Calculated properties

Q: What does RPBE ΔSCF on r2SCAN+rVV10 geometries give for a surface Ru atom (bonded to 9 Ru, and to O of the adsorbate; 0.1 Å above the adsorbate-free surface's top heavy atom) beside intact adsorbed Hf(MeCp)2Me(OMe) on clean (0001) surface of ruthenium (coverage 0.63 per nm²) (remark: its lab check passed, but had no case like this; partly dissociated, with a bond stretched by over 18%; at best metastable, as a reacted form is lower)?
A: The Ru 3d5/2 core-level binding energy relative to E_F (calibrated against one experimental peak) is 279.82 eV and the ΔE_B(Ru 3d5/2) relative to the substrate line is -0.18 eV.